At the PET-OMat-S (machine-learned potential) level, TiNi$_{2}$Ag (space group Fm-3m) shows a ΔE$_{f}$ of -0.13 eV per atom.
At the GGA-PBEsol level, ordered Si$_{2.5}$Sn$_{0.5}$C$_{2}$ (space group R3m) shows a ΔE$_{f}$ of 0.82 eV per atom.
According to revTPSS, GaAlNSb (space group R3m) (remark: doubtful: it includes the strain energy of another functional's geometry) has a ΔE$_{f}$ of -0.29 eV per atom.
According to GGA-PBE, a sheet of W2SSe3 has a ΔE$_{f}$ of -0.62 eV per atom.
According to SevenNet-l3i5 (machine-learned potential), Cu$_{7}$GeO$_{8}$ (space group Cm) (remark: doubtful: it includes the strain energy of another functional's geometry) has a ΔE$_{f}$ of -0.50 eV per atom.
At the MACE-MPA-0 (machine-learned potential) level, ordered Sn$_{0.875}$Si$_{0.125}$ (space group P-43m) shows a ΔE$_{f}$ of 0.07 eV per atom.
According to RPBE, ZrTaWSi$_{6}$ (space group P2) (remark: doubtful: it includes the strain energy of another functional's geometry) has a ΔE$_{f}$ of -0.39 eV per atom.
At the r²SCAN level, WNbSe$_{2}$Te$_{2}$ (space group P3m1) (remark: doubtful: it includes the strain energy of another functional's geometry) shows a ΔE$_{f}$ of -0.51 eV per atom.
According to WC, W$_{2}$MoS$_{9}$ (space group Cmmm) has a ΔE$_{f}$ of -0.20 eV per atom.
At the optB88-vdW level, CoFeNi (space group P3m1) (remark: doubtful: it includes the strain energy of another functional's geometry) shows a ΔE$_{f}$ of 0.04 eV per atom.
At the PET-MAD-S 1.6 (machine-learned potential) level, Na$_{2}$InBC$_{2}$ (space group P-6m2) shows a ΔE$_{f}$ of 0.85 eV per atom.
At the optB88-vdW level, Pb$_{3}$Si$_{3}$CGe$_{5}$ (space group P3m1) shows a ΔE$_{f}$ of 0.42 eV per atom.